First-principles data

quartz (SiO$_{2}$) [#154] | DFT (PBE) | lowest q = 0 optical phonon frequency ν$_{opt}$ (minus sign if imaginary): 112.5 cm⁻¹ | ε$_{∞}$ (isotropic average): 2.418; vs experiment: electronic permittivity = 2.4 (α-quartz)
CdCl$_{2}$, two-dimensional crystal | PBE+D3(BJ) | mean 2D Young's modulus: 26.49 N/m